crystal; case; method; remark; onset of the O K-edge absorption (where the cross-section reaches 0.25 Mb) [eV]; centroid of the O K-edge absorption (over 528 to 548 eV) [eV]; peak energy of the O K-edge absorption (1st of 2 peaks) [eV]; peak energy of the O K-edge absorption (2nd of 2 peaks) [eV]
low-density amorphous structure of InGaZnO4 at 5.53 grams per cubic centimetre; "O atom (neighbours Ga at 1.80 Å (which has 4 O), Zn at 1.95 Å (4 O), In at 2.08 Å (3 O); 1.72 Å from the defect) at an O vacancy (charge 0; the missing O was bonded to 3 In and 1 Ga; nearest metals In at 2.2 Å, Ga at 2.2 Å, In at 2.4 Å, In at 2.8 Å and In at 3.0 Å), 1 eV broadening applied, energy calibrant: measured ZnO peak"; LAK with a full core hole on r2SCAN geometries; "such values missed their lab check; a learned potential made the glass"; 531.72; 538.61; 536.2; 543.1